formula, symmetry, case, functional, remark, valence band maximum below the vacuum level [eV]
Hg2GeO4, Fddd, "two-dimensional (2D) nanosheet, 1-layer slab", PBE+D3, -, 6.84
ordered Cd0.5Zn0.5Te(11-20) slab, P3m1, 4.5 Å thick film, PBE+D3(BJ), -, 5.54
Na4SSe, P4/mmm, "(101) surface, 7.7 Å film", PBEsol, -, 4.03
ZnPbO2, -, two-dimensional (2D) nanosheet, LDA, doubtful, 4.21